tetragonal HgCu₅ (space group P4/mmm) by RPA@r2SCAN -> enthalpy of formation 0.06 eV/atom
trigonal HfSnS₂Te₂ (space group P3̄m1), +2% biaxial strain in the (0001) plane by r2SCAN+D3(BJ) -> calculated band-gap energy 0.00 eV